1. monoclinic HfO2, point defect Mo_i, net spin 1 μB at charge -1 and 0 μB at charge -2: HISS (remark: such values missed their lab check) relaxation energy (charge -1, from the geometry of charge -2) 0.99 eV, Huang Rhys factor (charge -1, from the geometry of charge -2) 40, effective phonon energy (charge -1, along the -1/-2 configuration coordinate) 20 meV, relaxation energy (charge -2, from the geometry of charge -1) 0.91 eV, Huang Rhys factor (charge -2, from the geometry of charge -1) 35, effective phonon energy (charge -2, along the -1/-2 configuration coordinate) 20 meV